compound	space group	system	method	remark	result
SnGe2I6	R-3	carriers: holes	HSE06	-	minimum same-k energy spacing between the topmost valence band and the next near the valence band maximum in HSE06 0.28 eV
orthorhombic Li2SiP2	Fdd2, orthorhombic	carriers: both	HSE06	-	minimum same-k energy spacing between the topmost valence band and the next near the valence band maximum in HSE06 0.15 eV
orthorhombic CaCuO2	Cmcm, orthorhombic	carriers: holes	HSE06	without spin-orbit coupling	minimum same-k energy spacing between the topmost valence band and the next near the valence band maximum in HSE06 0.27 eV
orthorhombic Li2HgTe2	Fdd2, orthorhombic	carriers: both	HSE06	-	minimum same-k energy spacing between the topmost valence band and the next near the valence band maximum in HSE06 0.02 eV; larger of the electron and hole density-of-states effective masses (HSE06) 1.27 mₑ
monoclinic K4AgPO4	P21/m, monoclinic	carriers: holes	HSE06	or more	minimum same-k energy spacing between the topmost valence band and the next near the valence band maximum in HSE06 3.00 eV
trigonal TiSnO3	P-31c, trigonal	carriers: holes	HSE06	-	minimum same-k energy spacing between the topmost valence band and the next near the valence band maximum in HSE06 0.64 eV
hexagonal WMoSe4	P-6m2, hexagonal	carriers: holes	HSE06	-	minimum same-k energy spacing between the topmost valence band and the next near the valence band maximum in HSE06 0.38 eV
tetragonal Pb4MnTi3O12	I4mm, tetragonal	carriers: holes	HSE06	without spin-orbit coupling	minimum same-k energy spacing between the topmost valence band and the next near the valence band maximum in HSE06 0.00 eV
monoclinic ZrSe2S	P21/m, monoclinic	carriers: both	HSE06	-	minimum same-k energy spacing between the topmost valence band and the next near the valence band maximum in HSE06 0.04 eV; electron–hole directional contrast (HSE06) 85.9; averaged effective mass of the heavier carrier type with the HSE06 hybrid functional 1.31 mₑ
Cd2TeS	R3m	carriers: both	HSE06	-	minimum same-k energy spacing between the topmost valence band and the next near the valence band maximum in HSE06 0.43 eV; averaged effective mass of the heavier carrier type with the HSE06 hybrid functional 0.31 mₑ